{"compound": "rhombohedral calcium disilicide", "space_group": "R-3m, No. 166", "system": "chemical (antisite) disorder, long-range order parameter 0.75, where 1 is ordered and 0 random", "method": "PBEsol", "remark": "the lattice partly rebuilt itself on relaxing", "typical nearest-neighbor distance d(Ca–Ca) [angstrom]": 3.54, "typical nearest-neighbor distance from Ca to Si [angstrom]": 2.90, "typical nearest-neighbor distance d(Si–Si) [angstrom]": 2.38}